DFT results

Crystal  Case  Method  Remark  Result
hexagonal ZnO (P63mc) with Ti substituting for 6.25% of the Zn atoms (2.6×10²¹ cm⁻³)  neutral dopants repeated periodically, r2SCAN lattice constants of the undoped host, site symmetry m (Cs), SOC neglected  TASK on r²SCAN geometries  not checked against measurements; another form is close in energy, and other methods may prefer it  percentage contribution of titanium to the conduction band minimum (CBM) 1.9 %; minority-minus-majority spin splitting of the conduction band minimum (CBM) 0.087 eV
an extra In atom in amorphous La2O3  mean over cells' lowest sites  HSE06 on r²SCAN geometries  not checked against measurements; a learned potential made the glass; charge or spin leaves the guest in some cells; this method may prefer other sites  donor level (1+/0) above Ev 3.68 eV